Simulation summary

1. β-Si3N4(0001) with 6.0 NH2 and 6.0 NH per nm², band of the umbrella of CH3 bonded to N (4 modes per cell) at the reacting site after the step N-H* + HfCp(NMe2)3 → N-Hf(C5H5)(NMe2)2* + HNMe2, 1.5 nm² cell: r2SCAN+rVV10 (remark: not checked against measurements; the product may have lower forms) infrared intensity per cell for polarization perpendicular to the surface 0.7 km/mol
2. PH₃⁺ + W(CO) + 2e⁻ fragmentation channel of gas-phase W(CO)(PH₃) under electron impact: PBE0-D3(BJ)//ωB97X-D3(BJ) (remark: not checked against measurements; a ground state's spin is unsure) Eth (thermochemical, 0 K) 11.19 eV
3. Ru(0001), with a quarter layer of O in hcp hollows (2×2) versus amorphous SiO2 with 4.1 OH per nm², initial uptake of RuO4 with no inhibitor, precursor at 10 Pa: transition-state theory on r2SCAN+rVV10 (no better than guessing on published processes) (remark: this method missed its lab check on sticking probabilities; first steps on ideal surfaces, not a film's selectivity; one patch of a glass that a learned potential made; the limits are for a further step that takes 1 s or no time; the slab has a lower form; this approach missed its lab check on selectivity; uptake on O-covered Ru may be too high) lower limit of log10 of the uptake rate on O-covered Ru over that on SiO2 (150 °C) 11.3, lower limit of log10 of the uptake rate on O-covered Ru over that on SiO2 (250 °C) 10.0, lower limit of log10 of the uptake rate on O-covered Ru over that on SiO2 (350 °C) 9.1, upper limit of log10 of the uptake rate on O-covered Ru over that on SiO2 (150 °C) 23.4, upper limit of log10 of the uptake rate on O-covered Ru over that on SiO2 (250 °C) 22.0, upper limit of log10 of the uptake rate on O-covered Ru over that on SiO2 (350 °C) 21.1
4. Σ3 (112)[1-10] symmetric tilt grain boundary in L12 Al3Sc: r2SCAN + Landauer transport (remark: this method missed its lab check on pure metals' clean boundaries; may not be converged) specific resistance (resistance × area) 1.78 fΩ m², mean electron reflection probability 50.0 %, G/A (Landauer) 0.2812 ×10¹⁵ S/m²
5. gas-phase reaction InI3 + HF → InFI2 + HI: PBE0-D3(BJ)//ωB97M-V (remark: not checked against measurements; the saddle lies below the separated products; the barrier from the reactants' complex may be much higher) ΔH^‡ at 298 K for one step, referenced to isolated reactants 47.2 kJ mol⁻¹
6. an isolated pair of neutral Na and Cd atoms, lowest electronic state found, head-on collision, by centre-of-mass energy: scalar-relativistic MP2 (remark: not checked against measurements) distance of closest approach at 1000 eV 0.506 Å, distance of closest approach at 3000 eV 0.3355 Å
7. hexagonal GaN, vacancy-Zn pair (V_Ga–Zn_Ga), in the lowest form on its migration path: DFT-HSE06 (remark: the pair may not be bound; a rival form or path lies close; not checked against measurements) lowest principal value of the defect elastic dipole, q = -4, Fermi energy at the valence-band maximum (expansion positive) 8.4 eV, elastic dipole tensor, middle principal component, q = -4, EF at VBM, positive if the defect expands the lattice 8.4 eV, elastic dipole tensor, max. principal value (q = -4, EF at VBM, > 0 for expansion) 15.6 eV
8. ZrO₂:Y,Nb (6.25 and 6.25 cat%, respectively) in the monoclinic P21/c phase, stress-free, one quasi-random Zr28Y2Nb2O64 cell: DFT (LDA) (remark: not checked against measurements) smallest pseudocubic lattice constant 5.090 Å, middle pseudocubic lattice parameter 5.189 Å, largest pseudocubic lattice parameter 5.240 Å
9. monoclinic HfO₂ [P2₁/c], F interstitial, in its lowest form at each charge: DFT-HSE06 (remark: it may have changed its form; not checked against measurements) formation energy at +2% (001) biaxial strain relative to the unstrained crystal, charge state -1, Fermi level at the valence band maximum -87 meV
10. single Co adatom on suspended graphene containing a H-passivated divacancy, one H on each of its 4 edge atoms: rev-vdW-DF2 on r2SCAN+rVV10 geometries (remark: the same calculation in r2SCAN+rVV10 missed its lab check) binding energy at the global-minimum site with respect to the free atom, positive if bound 2.40 eV, transition-state energy relative to the isolated atom, for passage through the sheet -1.06 eV, ΔE_min (ref. adatom on pristine sheet) -1.62 eV, ΔETS for passing through the sheet (ref. adatom on pristine sheet) -0.28 eV
11. reaction Si(CH3)3(N(C(CH3)(NCH(CH3)2))(CH(CH3)2))* → iPr-amd* + Si(CH3)3* on Cu(111), iPr-amd: N,N'-diisopropylacetamidinate: RPBE//rev-vdW-DF2 (remark: the surface itself rearranges; the reactant is unbound in this method, so this means little) barrier height from the adsorbed reactant to the transition state 2.60 eV
12. reaction Mo(C6H6)2* + O* → Mo(cyclo[CCHCHCHCHCH])(C6H6)* + OH* on Mo(110) precovered with 9.1 O per nm², 1.75 nm² cell: harmonic transition-state theory on rev-vdW-DF2 (remark: this method missed its lab check on clean surfaces' barriers; the barrier may be far too high, as the path may not begin at the reactant's lowest pose; may be too fast, as any rise to the separated fragments isn't counted) log10 of the site-normalized forward rate constant in s⁻¹ at unit coverages, 200 °C -5.0, log10 of the site-normalized forward rate constant in s⁻¹ at unit coverages, 300 °C -1.9, log10 of the site-normalized forward rate constant in s⁻¹ at unit coverages, 400 °C 0.4